Computed values

r²SCAN on HSE06 geometries predicts that zirconium replacing aluminum adjacent to magnesium replacing aluminum in wurtzite aluminum nitride (charge -1, spin 1/2, about Cs symmetry, nucleus: Al with 4 N at 1.83 to 1.90 Å, 3.13 Å from the atom with the most spin, mean of 2 alike) (remark: the isotropic part lacks core polarization) has a ²⁷Al isotropic hyperfine coupling constant of 8.29 MHz and a ²⁷Al dipolar hyperfine coupling b (A∥ = a_iso + 2b) of 1.06 MHz.
DD-PBE0 on HSE06 geometries gives gold replacing aluminum in corundum (aluminium oxide) (charge 0, spin 1, about C3 symmetry, nucleus: Al with 6 O at 1.84 to 1.97 Å, 2.85 Å from the atom with the most spin, mean of 3 alike) (remark: the isotropic part lacks core polarization) a ²⁷Al isotropic hyperfine coupling constant of -4.10 MHz and a ²⁷Al dipolar hyperfine coupling b (A∥ = a_iso + 2b) of 0.50 MHz.